DFT results

La in place of Hf at the 180° domain wall on (010) in polar orthorhombic (Pca21) Hf0.5Zr0.5O2, with the tetragonal pattern kept and the polar layers in register, cations ordered in planes that alternate along c, charge -1, defect at (0, 0, 0) of the non-polar parent's cell, one defect per 53 Å² of wall | r2SCAN+rVV10 | distance from La to its nearest bonded neighbor at the lowest-energy domain-wall site 2.28 Å | La Bader charge at the energetically favored wall site 2.15 e | shortest lanthanum bond in the energetically preferred domain 2.23 Å | Bader charge on La in the energetically favored domain 2.14 e
(La_Hf, V_O) defect pair at the 180° domain wall parallel to (100) in the polar orthorhombic Pca2₁ phase of HfO2, with the tetragonal pattern reversed and the polar layers in register, charge +1, defect at (0, 0, 0) and (0.25, -0.25, -0.25) of the non-polar parent's cell, 3-fold O site, one defect per 51 Å² of wall | r2SCAN+rVV10 | distance from La to its nearest bonded neighbor at the lowest-energy domain-wall site 2.18 Å | La Bader charge at the energetically favored wall site 2.12 e | shortest lanthanum bond in the energetically preferred domain 2.18 Å | Bader charge on La in the energetically favored domain 2.12 e